ReKClF5 (I4mm); SevenNet-0 (machine-learned potential); max. Γ phonon freq. (computed cell) 592.7 cm^-1
ScHfIrCu (F-43m), (110) surface, 9.1 Å film; HSE; electronic density of states near the Fermi level (within about 0.2 eV) 0.535 states/eV per atom
Sn2AlPt9 (P4/mmm), neutral vacancy on the Pt sublattice (site 3 of 4), simulation box of 24 atoms; HISS; electronic density of states near the Fermi level (within about 0.4 eV) 0.335 states/eV per atom
Co5Cr (Cm), (010) face, 6.2 Å slab; GGA-PBEsol (remark: doubtful: the cells may be in different spin or electronic states, so their differences needn't come from the stated change); electron work function 4.52 eV